cubic TiN(100)/cubic Li3Sb(100) interface / r²SCAN+rVV10 with HSE06 band edges (remark: this method failed a lab check: a barrier's change between two metals on one substrate) / electron Schottky barrier 0.840 eV / hole Schottky barrier 0.189 eV
cubic AlAs(111)A with a hexagonal TiB2(0001) overlayer / r²SCAN+rVV10 (remark: this method failed a lab check: work of separation) / interfacial work of separation 3.10 J m⁻²